DFT results

Formula & Case & Method & Remark & Result \\
\hline
aqueous Sc(OH)$_{2}$(H$_{2}$O)-OSc(OH)$_{2}$(H$_{2}$O) + H$_{3}$PO$_{4}$ reaction (Sc–O cleavage, Sc$_{2}$O$_{3}$ cluster model) & 3 further explicit waters, etchant at 1 mol/L, a path on which the metal first binds the new group & r2SCAN-D4/SMD//B3LYP-D4 & this method missed its lab check; the change with temperature is unreliable; the metal has fewer neighbors than in many solids, so may react far more easily than its film; the metal may hold too few waters; ωB97M-V's barriers on metals are below measured ones; forms with a further bridge, which can be much lower, were left out & per-bond log10 TST rate (rate in s⁻¹) for 1 M etchant at T = 80 °C 6.4; per-bond log10 TST rate (rate in s⁻¹) for 1 M etchant at T = 160 °C 7.7 \\
quartz-type germanium dioxide & Ca substituting for Ge & DD-RSH-CAM & this charge state isn't settled & r$_{min}$(Ca–O), charge state q = +4 2.24 Å; Ca dopant offset from the lattice site at q = +4 2.21 Å; r$_{min}$(Ca–O), charge state q = +3 2.12 Å; Ca dopant offset from the lattice site at q = +3 2.02 Å; r$_{min}$(Ca–O), charge state q = -1 2.12 Å; Ca dopant offset from the lattice site at q = -1 0.96 Å \\
interstitial oxygen near the interface between amorphous Al$_{2}$O$_{3}$ and monolayer MoS$_{2}$ & 2.1 Å into the amorphous Al2O3 from interface 1, bonded to 1 Al + 1 O at charge +2, bonded to 2 Al + 1 H at charge -2 & HISS & one site in one model; the defect moves or rebonds away from this site; its depth differs with its charge; the same calculation in HSE06 missed its lab check & effective Hubbard correlation energy U of the defect at charge 0 2.00 eV \\
monoclinic hafnium oxide & complex of C substituting for O and Mg substituting for Hf, charge 0, spin 1, on the O site with 3 Hf at a mean 2.08 Å, about C1 symmetry, nucleus: O with 3 Hf at 2.02 to 2.11 Å, 2.73 Å from the atom with the most spin & r2SCAN on HSE06 geometries & the ground state is unsure & Voronoi spin population of the atom 0.044 electrons \\
P replacing Si at the (101) twin boundary in C54-phase TiSi$_{2}$ & one solute atom per 0.80 nm², with a the shortest axis and c the longest & RPBE & not checked against measurements & ΔW$_{sep}$ per solute atom (Rice-Wang), solute at the most stable site of either fracture surface, negative for embrittlement -0.66 eV \\
oxygen interstitial near the heterointerface of an amorphous Al$_{2}$O$_{3}$ film on amorphous InGa$_{3}$Zn$_{2}$O$_{8}$ & 1.9 Å into the amorphous InGa3Zn2O8 from interface 1, bonded to 2 Ga + 1 Zn at charge +1, bonded to 1 Ga + 1 In + 1 Zn at charge -2 & TASK & one site in one model; the glass itself may hold the carrier; includes a wider rearrangement of the stack; the defect moves or rebonds away from this site; not converged with the cell's size; the same calculation in HSE06 missed its lab check & 0/-2 trap level above the valence band edge of amorphous InGa$_{3}$Zn$_{2}$O$_{8}$ 0.78 eV \\
Mn occupying Al sites at the coincidence-lattice interface of RuAl(110) against N-terminated TiN(111) & one solute atom per 1.64 nm², matched at 13:21 surface cells, rotated by 11.3°, TiN strained by 1.7% and -1.2% & DFT-r2SCAN & this method missed its lab check; an idealized interface, with no sites tried inside the TiN; the host has moments that may be an artifact & ΔW$_{sep}$ per solute atom (Rice-Wang), solute on the TiN fracture surface, negative for embrittlement 0.64 eV; change in work of separation per unit area, solute on the TiN fracture surface 0.06 J/m^2 \\
amorphous InGaZnO$_{4}$ (a-InGaZnO$_{4}$) & Ga atom (with a share of the trapped electrons; neighbours O at 1.94, 1.95 and 1.97 Å; nearest metal Zn at 2.44 Å; 1.47 Å from the defect) at an O vacancy with one H 3.4 Å away (charge -1; as H on metal; the missing O was bonded to 3 In and 1 Ga; the metals nearest to the vacant site are Ga at 1.5 Å, Zn at 1.9 Å, Ga at 2.2 Å, Zn at 3.2 Å and Ga at 3.3 Å) & HSE06 on r2SCAN geometries & such values missed their lab check; a learned potential made the glass; metals trap two of the electrons, and in HSE06 such forms are almost never as stable as charge +1; the sign means little, as η is near 1 & C_Q(⁷¹Ga) 16.3 MHz; quadrupole asymmetry parameter η 0.92 \\